amorphous indium gallium zinc oxide with an atomic ratio of In:Ga:Zn = 1:1:2, In atom (neighbours O at 2.07, 2.15, 2.18, 2.22, 2.23 and 2.33 Å; nearest metal Zn at 2.99 Å; 4.77 Å from the defect) at an O vacancy holding one H (charge 0; as H on metal; the missing O was bonded to 2 In and 2 Zn; nearest metals In at 2.0 Å, Zn at 2.1 Å, In at 2.2 Å, Zn at 2.2 Å and Zn at 3.5 Å) / HSE06 on r²SCAN geometries (remark: not checked against measurements; a learned potential made the glass; this method's Ga and In couplings were 30 to 70% too small in two measured radicals; the isotropic part lacks core polarization; this form is never the stable one in HSE06) / A_iso(¹¹⁵In) 59.6 MHz / smallest-magnitude eigenvalue of the In-115 hyperfine matrix 59.0 MHz / A_mid(¹¹⁵In) (hyperfine principal value of intermediate magnitude) 59.3 MHz / ¹¹⁵In hyperfine interaction along the principal axis of strongest coupling 60.6 MHz
amorphous InGaZnO4 with a low mass density of 4.75 g cm⁻³, In atom (neighbours O at 2.09, 2.13, 2.20 and 2.36 Å; H at 2.02 Å; nearest metal Ga at 3.01 Å; 1.76 Å from the defect) with the most spin in its sphere at an O vacancy holding one H (charge 0; as H on metal; the missing O was bonded to 3 In; nearest metals In at 1.8 Å, In at 2.0 Å, In at 2.2 Å, Zn at 3.1 Å and Zn at 3.3 Å) / r²SCAN (remark: not checked against measurements; a learned potential made the glass; it may ionize in a larger cell; this method's Ga and In couplings were 30 to 70% too small in two measured radicals; the isotropic part lacks core polarization; this form is never the stable one in HSE06) / A_iso(¹¹⁵In) 2624 MHz / smallest-magnitude eigenvalue of the In-115 hyperfine matrix 2563 MHz / A_mid(¹¹⁵In) (hyperfine principal value of intermediate magnitude) 2565 MHz / ¹¹⁵In hyperfine interaction along the principal axis of strongest coupling 2745 MHz
amorphous indium gallium zinc oxide with an atomic ratio of In:Ga:Zn = 1:4:1, In atom (neighbours O at 2.03, 2.05, 2.07 and 2.07 Å; nearest metal Ga at 3.15 Å; 4.77 Å from the defect) at an O vacancy (charge +1; the missing O was bonded to 3 Ga; nearest metals Ga at 1.8 Å, Ga at 2.1 Å, Ga at 3.0 Å, Zn at 3.1 Å and Ga at 3.5 Å) / r²SCAN (remark: not checked against measurements; a learned potential made the glass; this method's Ga and In couplings were 30 to 70% too small in two measured radicals; the isotropic part lacks core polarization; this form is never the stable one in HSE06) / A_iso(¹¹⁵In) 194 MHz / smallest-magnitude eigenvalue of the In-115 hyperfine matrix 190 MHz / A_mid(¹¹⁵In) (hyperfine principal value of intermediate magnitude) 191 MHz / ¹¹⁵In hyperfine interaction along the principal axis of strongest coupling 200 MHz
amorphous indium gallium zinc oxide with an atomic ratio of In:Ga:Zn = 3:2:1, metal with the most spin at an O vacancy holding one H (charge 0; with one electron trapped on metals) / LAK on r²SCAN geometries (remark: not checked against measurements; a learned potential made the glass; the isotropic part lacks core polarization; such forms are almost never the stable ones; most sites may ionize in a larger cell; some sites have a separate and much higher structure than the next lower charge's) / isotropic ¹¹⁵In hyperfine coupling, mean over 8 sites where that is In 3045 MHz / isotropic hyperfine coupling constant (hfcc) of indium-115, minimum for the 8 sites in which that atom is indium 1499 MHz / ¹¹⁵In isotropic hyperfine constant A_iso (highest of the 8 sites at which that atom is In) 5305 MHz / A_iso of ¹¹⁵In, 1σ scatter over 8 sites where that is In 1351 MHz